Simulation summary

formula & symmetry & system & method & remark & result \\
\hline
Cd4Zn3S5Te2 & R3m & - & PBEsol & - & computed bandgap 0.0 eV \\
Fe2P-type Pd2Ge & - & -3% equibiaxial strain in (0001) & PET-OMat-S (machine-learned potential) & - & wavenumber of the lowest-lying optical phonon at the Brillouin zone centre (negative if imaginary) 53.90 cm^-1 \\
HfTiIr2Ag2Ga2 & P-4m2 & fixed HfTiIr2Cu2Ga2 cell & r²SCAN & - & D(E) averaged from about 0.2 eV below to about 0.2 eV above EF 0.607 states/eV per atom \\
RhCu2In & I-4m2 & - & r²SCAN & - & D(E) averaged from about 0.2 eV below to about 0.2 eV above EF 0.325 states/eV per atom; mean carrier speed at the Fermi energy 7.855 10⁵ m/s; ħω_p (directional average) 6.190 eV; Drude ħω_p (ab-plane component) 5.301 eV; Drude plasma energy ħω_p along the c axis 7.664 eV; ρ × λ (directional average) 10.44 10⁻¹⁶ Ω m² \\
CdHg3ZnS5 & Imm2 & at 2 GPa & Stillinger-Weber (force field) & without LO-TO splitting & maximum zone-center phonon frequency (no LO-TO splitting) 447 cm^-1 \\
CaRh2 & Fd-3m & - & OFR2 & - & volume per atom 17 Å³ per atom \\
NaSrBi & F-43m & - & PET-MAD-S 1.6 (machine-learned potential) & - & Voigt–Reuss–Hill shear modulus 13.15 GPa; polycrystalline Young's modulus (Hill) 32.78 GPa; second-order elastic constant C11 42.37 GPa; second-order elastic constant C12 11.07 GPa; second-order elastic constant C44 11.71 GPa; Poisson's ratio νH in the Hill approximation 0.246 \\
Ca6MgCd3InGa & I4mm & - & HSE06 & - & volume per atom 28 Å³ per atom \\
NaLiAg2Sr2S4 & Cm & - & optB88-vdW & - & enthalpy of formation -1.4 eV atom⁻¹ \\
Sr3Ag2Cd2P4 & P-3m1 & - & PBEsol & - & second-order elastic constant C44 34.02 GPa; Poisson's ratio νH in the Hill approximation 0.245; longitudinal wave velocity of the polycrystalline aggregate 4.554 km/s; transverse sound velocity vt of the polycrystalline aggregate 2.647 km/s; Debye temperature (elastic) 308.5 K \\
MgBi2O6 & P-31m & - & r²SCAN+D3(BJ)-ATM & - & wavenumber of the lowest-lying optical phonon at the Brillouin zone centre (negative if imaginary) 46.67 cm^-1 \\
HfPd2P2 & P-3m1 & - & LDA & - & volume per atom 16 Å³ per atom \\
MgCdSe2 & P-4m2 & - & HSE06 & - & wavenumber of the lowest-lying optical phonon at the Brillouin zone centre (negative if imaginary) 43.06 cm^-1 \\
Cs2K2ZnP2 & R-3m & +0.75% biaxial strain in the (11-20) plane & PBEsol & - & volume per atom 38 Å³ per atom \\
TiV5C4N2 & C2 & - & PBEsol & doubtful: it relaxed to a cell whose proportions differ from the given one's by over 8% & D(E) averaged from about 0.4 eV below to about 0.4 eV above EF 0.565 states/eV per atom; Voigt–Reuss–Hill shear modulus 211.6 GPa; polycrystalline Young's modulus (Hill) 518.8 GPa; largest normal-mode wavenumber at the simulation cell's Brillouin-zone center 727.5 cm^-1; energy of mixing ΔE_mix (reference states: Ti3C2N and V3C2N, both in space group Immm) 2.679 meV atom⁻¹; Poisson's ratio νH in the Hill approximation 0.226 \\
SrRhZn & P4/nmm & - & r²SCAN & - & crystallographic density Dx 6.359 g cm⁻³; mean nearest-neighbor separation 2.770 angstrom; cell length a 4.306 angstrom; lattice parameter c 7.209 angstrom; average distance from the Rh site to its 4 nearest neighbors 2.547 angstrom \\
AlB4P4Sb & Imm2 & - & HSE06 & doubtful & computed bandgap 0.4 eV \\
TaW2B6 & R-3m & - & PBEsol & doubtful: the cell and its end members may not have kept one structure & energy of mixing ΔE_mix (reference states: TaB2 and WB2, both in space group P6/mmm) -12.69 meV atom⁻¹ \\
Fr4Au4Se3S & Imm2 & - & r²SCAN & - & enthalpy of formation -0.9 eV atom⁻¹ \\
LaPdZnGe2 & I-4m2 & - & PBEsol & without LO-TO splitting & maximum zone-center phonon frequency (no LO-TO splitting) 239 cm^-1 \\
LiSi2P3 & Imm2 & +0.75% shear strain between [001] and [100] & PBEsol+D3(BJ) & doubtful: the gap is so narrow that the bands may be crossed or inverted & computed lowest direct bandgap 0.203 eV \\
Cd2SSe & Cm & - & HSE06 & - & enthalpy of formation -0.8 eV atom⁻¹ \\
TlNaAg2Se2 & P-3m1 & - & LMBJ & - & electron effective mass 0.14 mₑ \\
Ru2Pt & P63/mmc & - & r²SCAN & - & computed bandgap 0.0 eV \\